Computed values

Compound & Space group & System & Method & Single-atom copper binding energy in the host [eV] & Volume change on inserting one Cu atom [Å³] & Change in the cell's net magnetic moment due to a single copper interstitial [μ_B] \\
\hline
Hf4AuC2N & R-3m & interstitial Cu & DFT (PBEsol) & -0.67 & 10.9 & 0.00 \\